First-principles data

Pb2GeSiO6 (R-3, #148) was studied in r2SCAN+rVV10, where its rigidity modulus equals 35 GPa and its modulus of elasticity in tension equals 85 GPa.
Within r²SCAN, Rb2GeBr6 (P-3m1, #164) is found to have an ε∞ (r2SCAN) of 3.57.